Calculated properties

Task: estimate the binary-encounter-Bethe (BEB) theory on G0W0 levels//ωB97X-D3(BJ) result for gaseous MoCl4Br (name: bromotetrachloromolybdenum) (remark: not checked against measurements).
Answer: total electron ionization cross section at 70 eV 22.8 Å², total electron ionization cross section at 100 eV 21.7 Å², total electron ionization cross section at 200 eV 16.7 Å², total electron ionization cross section at 500 eV 9.55 Å² and total electron ionization cross section at 1000 eV 5.73 Å²

Task: estimate the optB86b-vdW on r²SCAN geometries result for diffusion of interstitial nickel in tantalum mononitride [P$\bar{6}$2m] (remark: not checked against measurements).
Answer: energy barrier for migration parallel to [001] 1.80 eV and migration barrier in all three dimensions 2.80 eV

Task: estimate the RPBE on rescaled PBEsol geometries result for the [011] step on the (100) surface of platinum [Fm$\bar{3}$m] (non-reconstructed (11 $\bar{1}$ 1) vicinal slab, 1 ML step height, 15.2 Å terrace width) (remark: the same calculation in r2SCAN+rVV10 missed its lab check; not converged with the slab's thickness or the k-mesh; the unreconstructed terrace may be unstable against steps).
Answer: formation energy per step-edge period -14 meV and step line energy -4.8 meV/Å

Task: estimate the rev-vdW-DF2 result for Al(CH3CH(CH2)CH3)Cl adsorbed on Al-terminated D023-ZrAl3(110).
Answer: Bader net charge Q$_{ads}$ -0.59 e, adsorption-induced work function change at a coverage of one adsorbate per 1.47 nm² 0.00 eV and largest harmonic frequency of the adsorbed species 2999 1/cm